First-principles data

optB88-vdW//r2SCAN+rVV10 run on clean W(110), reaction MoOF4 → MoOF4* (between the inhibitors) at a full inhibitor layer of butanethiol (bound by BuSH → C4H9S* + ½ H2; 6.1 per nm²), less one molecule per cell,, 1.48 nm² surface unit cell (remark: not checked against measurements; the reference layer relaxed to a lower form; the top may be a constrained point on the way into the layer) finished: saddle-point energy relative to the isolated reactants = -1.42 eV
ωB97M-V//r2SCAN+rVV10 run on amorphous HfO2 film surface with an areal OH density of 6.7/nm², reaction O-H* + HfCpCl3 → O-HfCl3* + CpH (HfCpCl3 = trichloro(cyclopentadienyl)hafnium) at a full inhibitor layer of acetylacetone (enol) (bound by Hacac + OH* → C5H7O2* + H2O; 3.3 per nm²), 1.19 nm² surface unit cell (remark: not checked against measurements; a surface atom is drawn up, over an unknown barrier; an unconfirmed saddle; one patch of a glass that a learned potential made) finished: saddle-point energy relative to the isolated reactants = 1.72 eV, TS energy on the inhibited surface relative to that on the uninhibited surface, each at its best site = 2.85 eV
r2SCAN+rVV10 run on amorphous SiO2 film surface with an areal OH density of 4.1/nm², reaction O-[C5H10F3Si]* + MoCl5 → O-MoCl4* + [C5H10F3Si]Cl at a full inhibitor layer of (dimethylamino)dimethyl(3,3,3-trifluoropropyl)silane (bound by SiMe2(C2H4CF3)(NMe2) + H* → SiC5H10F3* + C2H7N; 2.1 per nm²), 1.45 nm² surface unit cell (remark: one patch of a glass that a learned potential made; the slab has a lower form) finished: Si–Cl distance of the forming or breaking bond in the activated complex = 2.50 Å, Mo–O distance of the forming or breaking bond in the activated complex = 2.24 Å, Si–O distance of the forming or breaking bond in the activated complex = 2.01 Å, Mo–Cl distance of the forming or breaking bond in the activated complex = 2.37 Å
r2SCAN+rVV10 run on clean Cu(111), reaction Mo(PhEt)2 → MoC8H10* + C8H10* (Mo(PhEt)2 = bis(ethylbenzene)molybdenum), 1.48 nm² surface unit cell (remark: the saddle may be that of another motion) finished: Bader net atomic charge of the reacting Cu at the saddle point = -0.09 e, Bader net atomic charge of the reacting Mo at the saddle point = 1.10 e
optB88-vdW//r2SCAN+rVV10 run on O-terminated TiN(111) with 1 ML O on the sites of the next N layer and H on 1/3 of the O atoms, dicarbonyl(cyclopentadienyl)cobalt adsorbed, 0.93 nm² surface unit cell (remark: not checked against measurements) finished: non-dissociative adsorption energy (negative if bound) = -1.03 eV
transition-state theory on HSE06-D3(BJ)//r2SCAN+rVV10 run on hydroxylated wurtzite ZnO(0001), with 5.6 bridging OH per nm², reaction O-[C3H9Si]* + Ru(EtCp)2 → O-Ru(EtCp)* + [C3H9Si]EtCp (Ru(EtCp)2 = bis(ethylcyclopentadienyl)ruthenium) at a full inhibitor layer of (dimethylamino)trimethylsilane (bound by SiMe3(NMe2) + H* → SiC3H9* + C2H7N; 2.8 per nm²), less one molecule per cell,, 1.44 nm² cell, gas at 10 Pa (remark: not checked against measurements; from a constrained structure, not a true saddle; the final products' energy is unknown; the polar slab has an unscreened field; with estimated vibrations) finished: log10(net TOF / s⁻¹) at 150 °C, without competing reactions = -52.8, log10(net TOF / s⁻¹) at 250 °C, without competing reactions = -42.9, log10(net TOF / s⁻¹) at 350 °C, without competing reactions = -36.3
optB88-vdW//r2SCAN+rVV10 run on ruthenium (0001) surface with an ordered (2×2) oxygen adlayer in hcp hollows at 1/4 monolayer coverage, tricarbonyl(trimethylenemethane)ruthenium adsorbed on a full inhibitor layer of (dimethylamino)trimethylsilane (bound by SiMe3(NMe2) → SiC3H9* + C2H6N*; 1.1 per nm²), less one molecule per cell,, 1.76 nm² surface unit cell (remark: not checked against measurements) finished: non-dissociative adsorption energy (negative if bound) = -2.37 eV